Calculated properties

Crystal  Space group  Method  ΔEf [eV/atom]  measured
Ba2NiGa  No. 160  r2SCAN+rVV10  -0.24  -
eskolaite (Cr2O3)  -  r2SCAN+U  -2.38  formation enthalpy -1128.4 kJ/mol (hexagonal, 298 K)